Calculated properties

Calculations on a (11-20)-oriented rhombohedral BaSrCuGe surface (space group #160) (8.6 Å film) with PET-OMAD-S (machine-learned potential) yield a surface energy γ of 0.5 J/m^2.
With PBEsol, we obtain for the (010) surface of Pb3SnS4 (space group P21/m) (8.3 Å film) a surface energy γ of 0.3 J/m^2.